{"compound": "Mg2ZnCd3O6", "space_group": "Cm", "method": "WC", "remark": "doubtful: it includes the strain energy of another functional's geometry", "Mg5ZnO6–ZnCd5O6 mixing energy (P31m endmembers as reference) [meV atom⁻¹]": -3.109}